compound  system  method  remark  result
bare (-111) surface of monoclinic HfO2  reaction Sn(NMe2)4 → Sn(NMe2)3* + NMe2* (dissociative adsorption), 1.31 nm² cell  HSE06-D3(BJ)//r2SCAN+rVV10  r2SCAN+rVV10 missed its lab check on barriers; a higher saddle may lie on the way; a lower path may exist; crowded by its periodic images; the saddle covers only a later part of the step; the saddle covers only part of the step  ΔE‡_rev 0.14 eV
amorphous indium gallium zinc oxide with an atomic ratio of In:Ga:Zn = 1:4:1  O atom (bonded to 1 In, 1 Ga and 1 Zn; 3.83 Å from the defect) at an O vacancy (charge +2; the missing O was bonded to 2 Ga and 2 Zn; nearest metals Ga at 2.0 Å, Zn at 2.4 Å, Ga at 2.8 Å, Zn at 2.9 Å and Zn at 3.3 Å)  r²SCAN  such values missed their lab check; a learned potential made the glass  ¹⁷O QCC (C_Q) 6.40 MHz; electric field gradient asymmetry parameter 0.45
splitting of SiF3CH3* into CH3* + SiF3* on the mixed silicon/titanium-terminated Ti5Si3(0001) surface  -  RPBE//rev-vdW-DF2  the program warned about an electronic state  activation energy from the adsorbed reactant 1.00 eV; energy of the activated complex relative to the reactant in the gas phase 0.62 eV
amorphous In-Ga oxide (In:Ga = 1:5)  O atom (bonded to 3 Ga; 3.23 Å from the defect) at an O vacancy with two H 4.0 and 5.8 Å away (charge +2; as one H on metal and a hydroxyl; the missing O was bonded to 3 Ga; the metals nearest to the vacant site are Ga at 2.1 Å, Ga at 2.2 Å, Ga at 2.6 Å, Ga at 2.8 Å and Ga at 3.0 Å)  r²SCAN  not checked against measurements; a learned potential made the glass; includes a lasting rearrangement of the glass; without the cell's charged background, about 0.2 eV higher per unit of positive charge; with the core hole its sign may differ  initial-state contribution to the O 1s binding energy shift from the average over O atoms in the defect-free film 0.37 eV; change in the atom's initial-state O 1s binding energy on introducing the defect -0.19 eV
beta-trisilicon tetranitride  complex formed by phosphorus replacing silicon and phosphorus replacing silicon, net spin 0 μB at charge 0 and 1 μB at charge -1  r²SCAN  it has rearranged away from the named sites; one charge is never the lowest (negative U); such values missed their lab check  reorganization energy in charge state 0, from the optimized geometry of charge state -1 1.98 eV; Huang–Rhys factor in charge state 0, starting from the geometry of charge state -1 28; effective phonon energy ħΩ in charge state 0, along the 0/-1 configuration coordinate 67 meV; effective phonon energy ħΩ in charge state -1, along the 0/-1 configuration coordinate 37 meV; emission linewidth at 0 K for hole capture by the -1 charge state 0.64 eV
SiO2 on fully strained Si0.75Ge0.25(001) (a∥ = a_Si)  Si dangling bond (backed by two Si and one Ge, a centre of the Pb family) with added O near the interface, 0.9 Å into the Si0.75Ge0.25 from interface 1  HSE06  one site in one model; the site was built around H, so may be tight; a lower structure may be missing; the passivant also bonds to other atoms; includes a wider rearrangement of the stack; not checked against measurements  binding energy with respect to atomic O (positive = exothermic binding), q = +1 → +1 7.75 eV; O binding energy Eb (free-atom reference, EF at the Si0.75Ge0.25 VBM, positive = bound) 7.54 eV
bare TiN(100) surface  N atom (in C10H24N3W; bonded to C and W, and to Ti of the surface) of the adsorbed product of the step W(NtBu)2(NMe2)2 → W(NtBu)2(NMe2)* + NMe2*, coverage 0.86 per nm²  RPBE ΔSCF on r2SCAN+rVV10 geometries  not checked against measurements; the product may have lower forms  core-level N 1s binding-energy shift (relative to N bonded to C and W in gaseous W(NtBu)2(NMe2)2, after adding the adsorbate-free surface's work function) -1.87 eV
gaseous Mo(SiHCl2)Cp(CO)2  -  ωB97X-D3(BJ)  -  molecular dipole moment 3.72 D
indium zinc oxide (amorphous, 1 In per 2 Zn)  O atom (bonded to 2 In and 2 Zn; 3.57 Å from the defect) at an O vacancy (charge +2; the missing O was bonded to 5 Zn; nearest metals Zn at 2.0 Å, Zn at 2.1 Å, Zn at 2.1 Å, Zn at 2.5 Å and Zn at 2.5 Å)  LAK on r2SCAN geometries  such values missed their lab check; a learned potential made the glass; includes a lasting rearrangement of the glass  ¹⁷O QCC (C_Q) 3.40 MHz
gas-phase reaction between Ga(C2H5)3 and atomic F yielding Ga(CH3CH)(C2H5)2 and HF by abstraction  -  ωB97M-V//ωB97X-D3(BJ)  -  κ_Eckart (highest TS, 100 °C) 1; κ_Eckart (highest TS, 200 °C) 1; κ_Eckart (highest TS, 300 °C) 1; κ_Eckart (highest TS, 400 °C) 1
the reaction Si3H8* → SiH3SiH2SiH2* + H* on Si-terminated Mo3Si(110) precovered with 14.8 F per nm²  1.35 nm² cell  rev-vdW-DF2  the layer has a lower arrangement that the search missed; the surface itself rearranges; counts from the reactant's rearranged layer; the top may be too high, as its layer is in a higher form than the reactant's; may include a further rebuilding of the surface  length of the breaking Si-H bond in the transition state 1.93 Å; magnitude of the TS imaginary frequency with the slab atoms held fixed 25 cm^-1; net adsorbate charge at the transition state from Bader analysis -0.04 e; ZPE correction to Ea,fwd -0.03 eV
vacancy of B beside O on N's site in free-standing monolayer h-BN  -  HSE06  not checked against measurements  binding energy Eb for neutral defects (> 0 is attractive) 6.42 eV